When SrPtGe [P213] (r2SCAN structure) is calculated with HSE06 + Boltzmann transport with a constant relaxation time (remark: the same calculation in r2SCAN missed its lab check on Hall coefficients for a constant mean free path), the ordinary RH (295 K, B → 0) is 12.2 ×10⁻¹⁰ m³/C.
When Mo on Ga's site in zinc-blende GaAs [F-43m] (charge -1, no free-carrier scattering) is calculated with HSE06 (partly with r2SCAN force constants) + T-matrix and Boltzmann transport (remark: the same calculation in r2SCAN missed its lab check on dopants that give free carriers; the defect's scattering is probably a little low; the change in the bonds probably reaches beyond the atoms calculated; from a small supercell, whose images affect the defect strongly), the lattice thermal conductivity κL (300 K, 1e17 defects/cm³) is 46.2 W/m-K, the lattice thermal conductivity κL (300 K, 1e18 defects/cm³) is 46.1 W/m-K, the lattice heat conductivity for 1 × 10¹⁹ defects per cubic centimeter at room temperature is 45.1 W/m-K, the κ_latt(300 K) at a defect concentration of 1×10²⁰ cm⁻³ is 38.3 W/m-K and the phonon thermal conductivity at room temperature and a defect density of 1 × 10²¹ cm⁻³ is 21.0 W/m-K.
When wurtzite GaN with Gd on 16.7% of the cation sites ((0001) film at +1% biaxial strain, one quasi-random Ga40Gd8N48 cell, single domain) is calculated with DFT (PBEsol) (remark: not checked against measurements), the stress-form piezoelectric constant (e33) is 1.42 C/m2, the stress-form piezoelectric constant (e31) is -0.48 C/m2, the stress-form piezoelectric constant (e15) is -0.27 C/m2 and the e31,f is -1.05 C/m2.
When the Mn–Rh pair (neutral atoms, isolated) (head-on approach along the lowest potential curve found, at the stated c.m. energy) is calculated with scalar-relativistic r2SCAN (remark: not checked against measurements), the closest-approach distance at 1 eV is 1.663 angstrom, the closest-approach distance at 3 eV is 1.584 angstrom, the closest-approach distance at 10 eV is 1.432 angstrom, the closest-approach distance at 30 eV is 1.239 angstrom, the closest-approach distance at 100 eV is 1.012 angstrom and the closest-approach distance at 300 eV is 0.802 angstrom.
When an O atom (bonded to 1 In, 1 Ga and 1 Zn at 1.82 to 2.19 Å) in amorphous mixed oxide of indium, gallium and zinc in the atomic proportions 2:1:2 (no defects, quench #1) is calculated with HSE06 on r2SCAN geometries (remark: such values missed their lab check; a learned potential made the glass), the nuclear quadrupole coupling constant C_Q of ¹⁷O is -3.67 MHz.
We ran PBE0-D3(BJ)/SMD//B3LYP-D4 on the aqueous cleavage of the Si-O bond of Si(OH)3-OB(OH)3⁻ (a cluster model of borosilicate glass) by water (associative reaction in pure water with 3 more waters included explicitly) (remark: this method missed its lab check) and found that its overall free-energy barrier ΔG‡ (25 °C, largest climb from the reactants or any earlier minimum) is 102.2 kJ mol⁻¹ and its log10(k_Eyring/s⁻¹) per bond at 25 °C in pure water is -5.1.
We ran HISS on N on O's site in amorphous In-Ga-Zn oxide (In:Ga:Zn = 4:1:1) (at an O site originally bonded to Ga at 2.00 Å, Zn at 2.07 Å, In at 2.27 Å, In at 2.30 Å, Fermi level at the conduction band minimum, against ½N2 and ½O2) (remark: a learned potential made the glass; not checked against measurements, and a related check on crystals missed; a single hole may be bound too weakly; one site in one model; includes a lasting rearrangement of the glass) and found that its formation energy in charge state 0 is 5.10 eV.
When the reaction 3 IrCl(CO)3(g) + 13 SiH2I2(g) → Ir3Si5(s) + 13/2 SiI4(g) + 3/2 SiCl2(g) + 9 CO(g) + 13 H2(g) is calculated with CCSD(T) with measured sublimation enthalpies and rev-vdW-DF2's formation energy of the solid, the ΔrH(298 K) is -2.22 eV.